Simulation summary

At the LDA level, monoclinic Ti3NiSi4 [Pm] shows a density of states within about 0.4 eV of the Fermi energy of 0.516 states/eV per atom.

According to GGA-PBEsol, indium at the tin position in tetragonal SnSi2Ge3 [I-4m2] (substituted fraction x = 1/5) (remark: doubtful: it includes the strain energy of another functional's geometry) has a substitution energy of 0.5 eV.

At the HSE level, rhombohedral GaB3Sb3P [R3m] (remark: doubtful: it includes the strain energy of another functional's geometry) shows an E_mix (ref. GaB3P4 and GaB3Sb4, both P-43m) of 76.31 meV atom⁻¹.

According to MACE-MPA-0 (machine-learned potential), orthorhombic MgZn3O4(010) [Amm2] (slab thickness = 3.9 Å) has a specific surface energy of 2.3 J/m².

At the GGA-PBE level, tetragonal HfZrN2(110) [P4/mmm] (slab thickness = 4.6 Å) shows a specific surface energy of 1.4 J/m².

According to LDA, a sheet of ZrSnS2Se2 [Cm] (2 layers) has a density of states within about 0.2 eV of the Fermi energy of 0.181 states/eV per atom.

As measured, bulk MgO (magnesia, Fm-3m) has a band gap of 7.8 eV. According to GGA-PBE, magnesium oxide(001) (slab thickness = 8.5 Å) has a calculated smallest valence-to-conduction band gap at the same k-point of 3.521 eV.

At the GGA-PBEsol level, rhombohedral RhPt(10-10) [R-3m] (slab thickness = 3.9 Å) shows a density of states within about 0.2 eV of the Fermi energy of 1.930 states/eV per atom.

At the MACE-MPA-0 (machine-learned potential) level, monoclinic SnSi3 [Cm] shows a V/N of 24 Å³/atom.

According to GGA-PBE, a neutral Si-on-Ge antisite (site 5 of 5) in SiGe5N8 [Pm] (28-atom cell, from the pure elements) (remark: doubtful: it includes the strain energy of another functional's geometry) has a formation energy E_f of -2.4 eV.

According to HSE06@PBE, orthorhombic GeSiO4(100) [Pmn2_1] (slab thickness = 5.6 Å) has a CBM depth below vacuum of 4.8 eV.

According to GGA-PBE, tetragonal Cd3F2Br4 [I4/mmm] has an average electron effective mass of 0.26 m₀.